Computed values

According to DFT-HSE06, a Ba_{Sn} center in tetragonal Zn2SnO4 in P4122 has a nearest-neighbour distance d_NN of Ba (neighbour: O), charge -2 of 2.40 Å and a barium displacement from the lattice site in the -2 charge state of 0.39 Å.